DFT results

compound  space group  functional  mean electron effective mass [m_e]
Ba₅I₂O₁₂  Pnma  r2SCAN  0.81
NaInNpBr6  P-31c  r2SCAN+rVV10  14.00
VAgO₃  R3̄  r2SCAN  4.00
Ce2MnO2S2  C2/m  r2SCAN  1.50
CaAgP  P21/m  r2SCAN  0.13
Li2PbPdCl8  P-1  r2SCAN+rVV10  1.10
RbCO  I4/mmm  r2SCAN  0.62
InFeLiF₆  P4₂nm  r2SCAN+U  0.60